Simulation summary

compound	space group	functional	remark	energy of mixing from ZrS and ZrSe in the I41md structure [meV/atom]
Zr2SeS	Pc	RPA@r2SCAN	-	32.47
monoclinic Zr4SeS3	C2, No. 5	HSE06	doubtful: it includes the strain energy of another functional's geometry	16.78